According to r²SCAN+rVV10, rhombohedral potassium bromate (R3m, no. 160) has a calculated min. direct gap of 4.02 eV.